First-principles data

Al6GaN8Sc [#1] by GGA-PBEsol → formation energy -1.4 eV per atom
epsilon-Fe2N-type tungsten semicarbide, N atom occupying a C lattice site (site 2 of 2), 1 of 9 replaced by PET-OMAD-S (machine-learned potential) → substitution energy -0.4 eV